DFT results

Sc in place of Al paired with a vacancy of N at the 180° domain wall on (10-10) in wurtzite AlN, the zigzag inversion boundary IDB*, charge +1, defect at (0.333, 0.667, 0) and (0.667, 0.333, 0) of the non-polar parent's cell, one defect per 93 Å² of wall, wall moving held flat | LDA on r2SCAN+rVV10 geometries (remark: not checked against measurements) | Eb of the pristine domain wall (same wall area) 2.976 eV
a-Al2O3 on a-InGa3Zn2O8, O atom (bonded to 1 Al at 1.75 Å, 1 Ga at 1.85 Å and 1 Zn at 1.97 Å; 3.9 Å from the defect's centre; 0.2 Å into the amorphous InGa3Zn2O8 from the interface) at an O vacancy with added 2 H (charge +2; 0.9 Å into the amorphous InGa3Zn2O8 from the interface) in a stack | HSE06 ΔSCF (remark: atoms' shifts narrowly missed their lab check; one small model of the interface; includes a wider rearrangement of the stack) | O 1s core-level shift relative to the same atom in the defect-free structure 0.05 eV